Computed values

- wurtzite AlN with Mg on 16.7% of the cation sites and V on 8.33% of the cation sites, stress-free, one quasi-random Al36Mg8V4N48 cell, uniform polarization reversal through the layered hexagonal structure: r2SCAN+rVV10 mean anion–cation relative displacement 1.168 angstrom, effective charge of an anion over its travel -3.02 e